Compound & Case & Theory & Remark & Core-level Cl 2p3/2 binding energy (from the vacuum level of the adsorbate-free surface, calibrated to one measured line) [eV] \\
\hline
hydroxylated monoclinic HfO$_{2}$(001) surface (7.6 bridging OH/nm²) & Cl atom (in AlCl2; bonded to Al, and to Hf of the surface; accepting an H bond from O) of reacted AlCl3 (split into AlCl2 (on Hf and O) and Cl (on Hf)), coverage 0.95 per nm² & r2SCAN ΔSCF on r2SCAN+rVV10 geometries & its lab check passed, but had no case like this; other products may be lower & 203.90 \\